At the PBEsol level, a (001) slab of Au2Ag9Sb (No. 12) shows a surface energy of 0.40 J/m².
According to r2SCAN, Mg3SbAs (No. 156) has a volume of 23.7 Å³ per atom.
According to RPBE, PtNiGe (No. 62) (compare: structure) has a band gap in RPBE of 0.00 eV.
According to r2SCAN, Co15Ni8B6 (Fm-3m) has a formation energy of -0.13 eV per atom.
At the r2SCAN level, Al4NiHo (No. 63) shows a volume of 16.9 Å³ per atom.
At the r2SCAN level, Sc4Ba3O9 (No. 166) shows a theoretical least direct gap of 4.21 eV.
According to r2SCAN, BiRbF4 (No. 11) has a volume of 16.1 Å³ per atom.
According to r2SCAN, BePtF6 (R-3) has an electronic permittivity by r2SCAN of 3.09.
At the r²SCAN+rVV10 level, a (10-11) slab of delta-MoN (No. 186) shows a surface energy of 2.72 J/m².
According to r²SCAN+rVV10, a (010) slab of CsNO2 (No. 14) has an ionization energy of 4.79 eV.
At the vdW-DF-cx level, LaTlOF2 (No. 129) shows a magnetic moment of 0.00 μB per atom.
According to r2SCAN, YIr2Si2 (I4/mmm) has a density of 10.73 g/cm³, an energy above competing phases of -95 meV/atom, a cohesive energy of 6.72 eV/atom and a states at Fermi level of 0.35 per eV per atom.